Computed values

compound	system	theory	Wiberg bond order (WBO) of the silicon–oxygen bond to the leaving group	q_IAO(central Si) [e]	q_IAO(leaving O) [e]
second transition state in the aqueous cleavage of the Si-O bond of Si(OSiH3)2(O⁻)-OSiH3 (a cluster model of SiO2 in an alkali) by water	3 further explicit waters, in pure water, associative path; at this point: Si-O breaks	ωB97M-V/SMD//B3LYP-D4	0.22	1.88	-1.02